Calculated properties

[PBEsol] InAgTe₂ in I-42d, No. 122, Sb-on-Ag substitution, substitution level 1/8: energy of substitution = 2.31 eV
[PBEsol] BaV3O8 in R-3, N substituting for O (3-fold site), 1 in 24: lattice parameter a = 5.008 angstrom, unit-cell parameter c = 21.60 angstrom, mean dopant-site bond length (CN = 2) = 1.752 angstrom, change in cell volume per atom = 0.559 %
[WC] (110)-oriented WHfO₄ surface in I4₁md, No. 109, film 4.8 angstroms in thickness: ionization energy = 4.32 eV
[LAK] delta-MoN in P6₃mc, No. 186, Ir-on-Mo substitution (site 1 of 2), x_Ir = 12.5%: D(E) averaged from about 0.4 eV below to about 0.4 eV above EF = 0.343 states/eV per atom
[PBEsol] (100)-oriented CoIrSrB₂ surface in I-4m2, No. 119, film 7.5 angstroms in thickness: theoretical energy band gap = 0.00 eV
[HSE06] Fe₂PVO₇, (010)-cut slab, t_film ≈ 8 Å, surface ∥ parent {11-20}_hex, S replacing the outermost O: highest spin magnetic moment among all atomic sites = 3.512 Bohr magnetons
[r2SCAN+D3(BJ)] SbH₄I in P4/nmm, No. 129: mh* (harmonic average over directions) = 0.783 mₑ, Hill shear modulus = 8.26 GPa, E_Hill = 21.13 GPa, C11 = 27.46 GPa, C12 = 4.13 GPa, C13 = 14.60 GPa
[BEEF-vdW] (10-10)-oriented Ga₃In₂NiY₃ surface in P-62m, No. 189, film 18.4 angstroms in thickness: vacuum work function = 3.71 eV